Simulation summary

Compound & Space group & System & Method & Result \\
\hline
Cu3Au-type NiPt$_{3}$ & - & - & r2SCAN & electronic density of states near the Fermi level (within about 0.2 eV) 1.329 states/eV per atom; DOS spin polarization near E$_{F}$ -46.24 %; highest spin moment of any atom 1.019 μ_B \\
Pb3ZrTi2O9 & Cmmm & at 6 GPa & MACE-MPA-0 (machine-learned potential) & mean atomic volume 12.9 A^3/atom \\
CaCo$_{2}$O$_{4}$ & Cmcm & -2.25% (001) biaxial strain & MACE-MPA-0 (machine-learned potential) & energy difference ΔE with respect to the unstrained lattice 5.326 meV per atom; average in-plane stress (tensile positive) -3.465 GPa \\
CdSnO$_{2}$ & P4mm & at 2 gigapascals & PBE+D3(BJ) & lattice parameter a 3.929 Å; lattice parameter c 4.153 Å; density 6.814 g/cm3; mean nearest-neighbour (NN) spacing 2.205 Å \\